DFT results

formula & system & functional & result \\
\hline
CH2C(O)CHC(CH2)O adsorbed on the Co (0001) facet & - & rev-vdW-DF2 & minimum adsorbate–surface C–Co distance 2.00 Å; minimum adsorbate–surface O–Co distance 2.02 Å; longest intra-adsorbate C-C bond length 1.46 Å; carbon–oxygen bond length in the adsorbate 1.35 Å \\
Hacac adsorbed on Al/Co-terminated CoAl(110) & Hacac: acetylacetone (enol) & rev-vdW-DF2 & minimum adsorbate–surface C–Co distance 1.98 Å; minimum adsorbate–surface O–Al distance 1.99 Å; minimum adsorbate–surface O–Co distance 2.02 Å; longest intra-adsorbate C-C bond length 1.51 Å; maximum C-O bond length within the adsorbate 1.47 Å \\
CCCC adsorbed on Co/Si-terminated CoSi(100) & - & rev-vdW-DF2 & minimum adsorbate–surface C–Co distance 1.89 Å; minimum adsorbate–surface C–Si distance 1.84 Å; longest intra-adsorbate C-C bond length 1.33 Å \\